DFT results

compound	symmetry	system	theory	remark	result
(0001) La3TiBi5 surface	P6_3/mcm	terminated by TiBi2 over La3Bi3	r2SCAN+rVV10	-	work function 3.97 eV
Ra2SrSe3	P-3m1	K-on-Ra substitution (K_Ra)	r2SCAN+rVV10 with HSE06 band edges	further charges may be stable	transition level above valence band (0/-1) 0.48 eV; transition level below conduction band (0/-1) 2.47 eV
RaPb2I6	C2/m	-	r2SCAN+rVV10	-	volume 46.5 Å³/atom
Hf0.25Zr0.75O2	Pbca	random alloy	HSE06	-	theoretical band gap 5.47 eV